First-principles data

- La4NiIn3 (space group Pmm2): vdW-DF2 volume per atom 33.0 A^3/atom